Computed values

Formula & System & Functional & Result \\
\hline
gaseous AlMe3(NHMe2) & - & PBE0-D3(BJ) & distance from the central Al to the ligand C atom 1.983 angstrom; distance from the central Al to the ligand N atom 2.073 angstrom; intrinsic atomic orbital (IAO) charge of the central Al atom 1.06 e; q(Al) of the central atom from Bader analysis 2.35 e \\
the gas-phase protolysis Al(CH3)3 + H2O2 → Al(CH3)2(OOH) + CH4 & - & ωB97X-D3(BJ) & length of the reacting Al–C bond in the first reactant 1.96 angstrom; Mayer bond order of the first reactant's reacting aluminum–carbon bond 1.05; q$_{Hirshfeld}$(Al) in the first reactant 0.59 e; reacting H-O bond distance in reactant 2 0.97 angstrom; Mayer bond index for the H-O bond that reacts in the second reactant 0.98 \\
Ta(CH$_{3}$)$_{3}$Cl$_{2}$ + AlH$_{3}$ → TaH(CH$_{3}$)$_{2}$Cl$_{2}$ + AlH$_{2}$(CH$_{3}$) ligand-exchange transition state in the gas phase & singlet pathway, elementary step 2 of 2 & ωB97X-D3(BJ) & Al–C distance (bond formed in the reaction) 2.07 angstrom; Mayer bond order of the Al–C bond formed in the reaction 0.69 \\
Al(C$_{2}$H$_{5}$)$_{3}$ + AlH$_{3}$ → AlH(C$_{2}$H$_{5}$)$_{2}$ + AlH$_{2}$(C$_{2}$H$_{5}$) ligand-exchange transition state in the gas phase & singlet pathway, elementary step 2 of 2 & ωB97X-D3(BJ) & r_Al–C (bond cleaved in the reaction) 2.90 angstrom; bond order (Mayer) of the Al–C bond broken on going from reactants to products 0.14; r_Al–H (bond cleaved in the reaction) 1.79 angstrom; bond order (Mayer) of the Al–H bond broken on going from reactants to products 0.37; Al–H distance (bond formed in the reaction) 1.68 angstrom; Mayer bond order of the Al–H bond formed in the reaction 0.57 \\
gaseous AlMe2(OiPr) & - & PBE0-D3(BJ) & distance from the central Al to the ligand C atom 1.944 angstrom; distance from the central Al to the ligand O atom 1.697 angstrom; intrinsic atomic orbital (IAO) charge of the central Al atom 1.26 e; q(Al) of the central atom from Bader analysis 2.36 e \\
gas-phase reaction Al(CH3)3 + cyclo[OSiH2OSiH2] → Al(OSiH2OSiH2CH3)(CH3)2 & second reactant: a molecular model of a siloxane ring of two Si; surface modeled: silica & ωB97X-D3(BJ) & length of the reacting Al–C bond in the first reactant 1.96 angstrom; Mayer bond order of the first reactant's reacting aluminum–carbon bond 1.05; q$_{Hirshfeld}$(Al) in the first reactant 0.59 e; reacting Si-O bond distance in reactant 2 1.68 angstrom; Mayer bond index for the Si-O bond that reacts in the second reactant 1.06; Hirshfeld charge of the reacting Si atom in the second reactant 0.5 e \\
intermediate complex in the ligand exchange Al(CH$_{3}$)$_{2}$Cl + AlH$_{3}$ → AlH(CH$_{3}$)Cl + AlH$_{2}$(CH$_{3}$) in the gas phase & singlet, both breaking and forming bonds present & ωB97X-D3(BJ) & r_Al–C (bond cleaved in the reaction) 2.10 angstrom; bond order (Mayer) of the Al–C bond broken on going from reactants to products 0.62; r_Al–H (bond cleaved in the reaction) 1.72 angstrom; bond order (Mayer) of the Al–H bond broken on going from reactants to products 0.47; Al–H distance (bond formed in the reaction) 1.72 angstrom; Mayer bond order of the Al–H bond formed in the reaction 0.46 \\
transition state for the gas-phase ligand-exchange reaction Rh(CH₂CHCH₂)(CO)₂ + AlCl₃ → RhCl(CO)₂ + Al(CH₂CHCH₂)Cl₂ & singlet path, step 1 of 2 & ωB97X-D3(BJ) & Al–C distance (bond formed in the reaction) 2.09 angstrom; Mayer bond order of the Al–C bond formed in the reaction 0.67 \\
the reactant complex of the gas-phase reaction Al(CH3)3 + Si(OH)(NH2)3 → Al(OSi(NH2)3)(CH3)2 + CH4 & singlet; second reactant: a molecular model of a silanol on nitride; surface modeled: silicon nitride & ωB97X-D3(BJ) & r_Al–C (bond cleaved in the reaction) 1.99 angstrom; bond order (Mayer) of the Al–C bond broken on going from reactants to products 1.00; r_H–O (bond cleaved in the reaction) 0.97 angstrom; bond order (Mayer) of the H–O bond broken on going from reactants to products 0.91; Al–O distance (bond formed in the reaction) 3.68 angstrom; Mayer bond order of the Al–O bond formed in the reaction 0.00 \\
reactant complex of the gas-phase ligand exchange WH2Cp2 + AlH3 → WH3Cp + AlH2Cp & singlet state & ωB97X-D3(BJ) & Al–C distance (bond formed in the reaction) 2.90 angstrom; Mayer bond order of the Al–C bond formed in the reaction 0.05 \\
intermediate in the gas-phase ligand-exchange reaction Ni(CH₂CHCH₂)₂ + AlCl₃ → Ni(CH₂CHCH₂)Cl + Al(CH₂CHCH₂)Cl₂ & singlet, with both the old and the new bonds & ωB97X-D3(BJ) & Al–C distance (bond formed in the reaction) 1.98 angstrom; Mayer bond order of the Al–C bond formed in the reaction 0.94 \\
gaseous AlMe2(PH3) & name: dimethyl(phosphine)aluminium & ωB97X-D3(BJ) & Al–C distance (center to ligand) 1.976 angstrom; R_Al–P 2.478 angstrom; angle between two Al–C bonds 120 degrees; C-Al-P bond angle 103 degrees \\
product complex of the vapor-phase ligand redistribution Co(CH$_{2}$CHCH$_{2}$)(CO)$_{3}$ + AlH$_{3}$ → CoH(CO)$_{3}$ + AlH$_{2}$(CH$_{2}$CHCH$_{2}$) & singlet state & ωB97X-D3(BJ) & Al–C distance (bond formed in the reaction) 1.96 angstrom; Mayer bond order of the Al–C bond formed in the reaction 1.04 \\
Al(CH$_{3}$)$_{3}$···Si(OH)$_{2}$(OSiH$_{3}$)$_{2}$ reactant complex leading to Al(OSi(OH)(OSiH$_{3}$)$_{2}$)(CH$_{3}$)$_{2}$ and CH$_{4}$ in the gas phase & singlet; second reactant: a molecular model of a geminal silanol; surface modeled: silica & ωB97X-D3(BJ) & r_Al–C (bond cleaved in the reaction) 1.97 angstrom; bond order (Mayer) of the Al–C bond broken on going from reactants to products 1.04; r_H–O (bond cleaved in the reaction) 0.96 angstrom; bond order (Mayer) of the H–O bond broken on going from reactants to products 0.89; Al–O distance (bond formed in the reaction) 2.02 angstrom; Mayer bond order of the Al–O bond formed in the reaction 0.42 \\
transition state of the gas-phase ligand exchange Al(CH3CH(CH3)O)(CH3)2 + SiH3N(CH3)2 → Al(CH3CH(CH3)O)(N(CH3)2)(CH3) + SiH3CH3 & reaction path with 2S+1 = 1 & ωB97X-D3(BJ) & r(Al–C) for the bond being broken 2.13 angstrom; Mayer bond order of the breaking Al–C bond 0.59; r(Si–N) for the bond being broken 1.95 angstrom; Mayer bond order of the breaking Si–N bond 0.63; r_Al–N (forming bond) 1.90 angstrom; MBO(Al···N) for the bond being formed 0.66 \\
reactant complex of the gas-phase ligand exchange Ru(CH3)Cp(CO)2 + AlH3 → RuH(CH3)(CO)2 + AlH2Cp & singlet state & ωB97X-D3(BJ) & Al–C distance (bond formed in the reaction) 3.08 angstrom; Mayer bond order of the Al–C bond formed in the reaction 0.08 \\